Formula  Symmetry  Method  Vibrational free energy (50 K) [meV/atom]  Vibrational free energy (100 K) [meV/atom]  Vibrational free energy (200 K) [meV/atom]  Vibrational free energy (298 K) [meV/atom]  Vibrational free energy (600 K) [meV/atom]  Vibrational free energy (1000 K) [meV/atom]
BiMgRuO6  #163  r2SCAN meta-GGA  66  65  56  41  -44  -211
Cu2MgGeTe4  I-42m  r2SCAN+rVV10  24  18  -7  -43  -197  -462
Ni6O7  #2  r2SCAN+U  65  64  57  42  -38  -202
BaCaMgSbP  Cmc21  r2SCAN+rVV10  29  24  3  -29  -169  -416
ordered In0.25Al0.75P  #215  r2SCAN meta-GGA  52  50  39  19  -80  -269
ZrAl3-type Pd3In  I4/mmm  r2SCAN meta-GGA  23  19  -5  -39  -190  -449
Bi2ScInO6  R3  r2SCAN meta-GGA  53  51  38  17  -86  -280
Cs2Nb3O5Cl7  #15  r2SCAN+rVV10  44  39  21  -8  -134  -360